Within r2SCAN with HSE06 band edges, interstitial S in PtS (space group P42/m) is found to have a transition level above valence band (+3/+2) of 0.21 eV, a transition level below conduction band (+3/+2) of 1.04 eV, a transition level above valence band (+2/+1) of 0.22 eV, a transition level below conduction band (+2/+1) of 1.03 eV, a transition level above valence band (+1/0) of 0.85 eV and a transition level below conduction band (+1/0) of 0.40 eV.
Within HSE, Sn replacing Bi (Sn(Bi)) in AcBi3S6 (space group No. 11) (at (0.06, 0.25, 0.16) on a 2e lattice site) is found to have a transition level above valence band (+1/-1) of 1.09 eV and a transition level below conduction band (+1/-1) of 0.95 eV.
Within HSE, interstitial H in MgCdO2 (space group R-3m) is found to have a transition level above valence band (+1/0) of 2.92 eV and a transition level below conduction band (+1/0) of 0.02 eV.
A Ti-on-Sr antisite (Ti(Sr)) in SrTiSiO5 (space group No. 15) was studied in HSE (remark: further charges may be stable), where its transition level above valence band (+2/+1) equals 2.53 eV and its transition level below conduction band (+2/+1) equals 1.99 eV.
Within DD-RSH-CAM, As on Al's site in AlAsO4 (space group P3121) (remark: further charges may be stable) is found to have a transition level above valence band (+2/0) of 4.63 eV and a transition level below conduction band (+2/0) of 4.65 eV.
Within PBE0, S replacing N (S(N)) in wurtzite aluminium nitride (space group No. 186) (remark: at or just beyond a band edge in HSE06) is found to have a transition level above valence band (0/-1) of 6.09 eV and a transition level below conduction band (0/-1) of 0.24 eV.
A Ge vacancy (V(Ge)) in lithium orthogermanate (Li4GeO4) (space group No. 63) was studied in r2SCAN with HSE06 band edges (remark: further charges may be stable), where its transition level above valence band (-3/-4) equals 4.59 eV and its transition level below conduction band (-3/-4) equals 1.60 eV.
Within HSE, Ho replacing Zn (Ho(Zn)) in zinc telluride (ZnTe) (space group No. 186) (on the 2b lattice site, (x, y, z) = (1/3, 2/3, 0.38)) (remark: 4f levels left out) is found to have a transition level above valence band (+1/-1) of 2.08 eV and a transition level below conduction band (+1/-1) of 0.24 eV.
A P substitutional (P(Ge)) in type-II clathrate germanium (on the 8a site, fractional coordinates 0.12, 0.12, 0.12) was studied in HSE, where its transition level above valence band (+1/0) equals 1.40 eV and its transition level below conduction band (+1/0) equals 0.02 eV. In experiments on Ge (diamond, Fd-3m), the defect level below the conduction band is 0.012 eV (for P, donor). In experiments on Ge (phase not stated), the defect level below the conduction band is 0.012 eV (for P, 50 to 200 K, donor, electrical measurement).
A native Cu interstitial (Cu(i)) in CuPN2 (space group No. 122) was studied in HSE (remark: further charges may be stable), where its transition level above valence band (+1/-1) equals 3.16 eV and its transition level below conduction band (+1/-1) equals 0.13 eV.
An As vacancy (V(As)) in ZnSiAsP (space group No. 24) was studied in HSE, where its transition level above valence band (+1/0) equals 0.68 eV, its transition level below conduction band (+1/0) equals 1.14 eV, its transition level above valence band (0/-1) equals 0.86 eV and its transition level below conduction band (0/-1) equals 0.96 eV.
Within DD-RSH-CAM, a S-on-W antisite (S(W)) in tungstenite (tungsten(IV) sulfide) (space group No. 194) is found to have a transition level above valence band (0/-1) of 0.99 eV and a transition level below conduction band (0/-1) of 0.72 eV.